Computed values

When Mn3FeCo4 (space group Pmm2) is calculated with DFT-PBEsol, the energy of mixing ΔE_mix (reference states: Mn3Fe5 and Mn3Co5, both in space group Pmm2) is 6.254 meV/atom, the Poisson's ratio (Voigt–Reuss–Hill average) is 0.246, the polycrystalline longitudinal sound velocity is 7.023 km s⁻¹, the polycrystalline shear wave velocity is 4.078 km s⁻¹ and the θD from elastic constants is 624.4 K.